formula; system; method; result
bare TiN(100); "tricarbonyl(trimethylenemethane)ruthenium adsorbed on a full inhibitor layer of isopropanol (bound by iPrOH → C3H7O* + ½ H2; 5.0 per nm²), 1.78 nm² cell"; r²SCAN+rVV10; "shortest distance from the molecule's C to an inhibitor's H 2.78 Å; height of the precursor's Ru above the undisturbed layer's top heavy atom 3.3 Å; net Bader charge of the adsorbed molecule -0.01 e"
bare Ru(0001) surface; "dicarbonyl(cyclopentadienyl)cobalt adsorbed on a full inhibitor layer of acetic acid (bound by AcOH → C2H3O2* + ½ H2; 7.6 per nm²), less one molecule per cell,, 1.57 nm² cell"; r²SCAN+rVV10; "shortest distance from the molecule's C to an inhibitor's H 2.73 Å; height of the precursor's Co above the undisturbed layer's top heavy atom 3.0 Å; net Bader charge of the adsorbed molecule 0.00 e"